Calculations on Ga5SiTe4 (space group I4/m) with r2SCAN yield a calculated density of 5.608 g/cm^3, an average nearest-neighbor distance of 2.592 angstrom, a cell length a of 10.21 angstrom, a c-axis lattice parameter of 5.036 angstrom and a mean Ga-site bond distance (CN = 6) of 2.973 angstrom.
With r2SCAN, we obtain for HgCu2GeSe3Te (space group Ama2) a calculated density of 6.449 g/cm^3, an average nearest-neighbor distance of 2.461 angstrom, a cell length a of 8.338 angstrom, a length of lattice vector b of 8.347 angstrom and a c-axis lattice parameter of 11.32 angstrom.